rhombohedral BiAlO3 in R3c (-1% biaxial strain in the (10-10) plane) was studied in HSE06, where its conduction-band effective mass equals 0.35 m₀.